DFT results

compound  symmetry  case  functional  remark  calculated VBM–CBM gap [eV]
monoclinic ZrTiTe3  P21/m  (0 1 0) slab, 9.5 Å film  HSE  -  0.00
tetragonal RbMnCl3  P4/mbm  -  PBEsol+SOC  not the ground state  0.95